With HSE, we obtain for Ag on Ga's site in InGaZnO4 in P2/m (Ga and Zn ordered in rows, charge +1, spin 1/2, about Cs symmetry, nucleus: O with 1 Ag at 1.97 Å and 3 In at 2.23 to 2.37 Å, 3.09 Å from the atom with the most spin) an isotropic ¹⁷O hyperfine coupling a of -3.37 MHz, an axial ¹⁷O hyperfine coupling b (A∥ = a + 2b) of -5.28 MHz, a quadrupole coupling eQVzz/h of ¹⁷O of -8.04 MHz, a field-gradient asymmetry η of 0.02, a net spin on the atom (in its Voronoi cell) of 0.003 electrons and a net p spin on the atom (in its PAW sphere) of 0.005 electrons.
With rev-vdW-DF2, we obtain for the band of the rock of CH3 bonded to N (the 3rd highest in wavenumber of 4 such; 4 modes per cell) at the reacting site after the step N-H* + HfCp(NMe2)3 → N-Hf(C5H5)(NMe2)2* + HNMe2 on β-Si3N4(0001) with 6.0 NH2 and 6.0 NH per nm² (1.5 nm² cell) (remark: such values missed their lab check in r2SCAN+rVV10; the product may have lower forms) a harmonic wavenumber (intensity-weighted mean) of 1041 cm-1.
Calculations on the ligand-exchange pathway from SiH(CH3)3 + BH3 to SiH2(CH3)2 + BH2CH3 in the gas phase with CCSD(T)//ωB97X-D3(BJ) (remark: not checked against measurements) yield a reaction enthalpy at 298 K of -8.2 kJ/mol.
Calculations on an F atom (bonded to C, and to Hf of the surface) of intact adsorbed CHF3 on hydroxylated m-HfO2(-111) slab with 2.3 singly coordinated and 2.3 bridge-bonded OH groups per nm² of surface (coverage = 0.76/nm2) with PBEsol ΔSCF on r2SCAN+rVV10 geometries (remark: its lab check passed, but had no case like this) yield a core-level F 1s binding energy (from the vacuum level of the adsorbate-free surface, calibrated to one measured line) of 693.26 eV.